Calculated properties

r2SCAN+rVV10 predicts that a two-dimensional crystal of monoclinic SnKFI$_{2}$ in P2$_{1}$/m, monoclinic (thickness of 2 layers) (remark: doubtful) has a CBM effective mass of 0.55 m_0.
PBEsol predicts that monoclinic Ca3SrSiGe in Pm has a CBM effective mass of 0.19 m_0.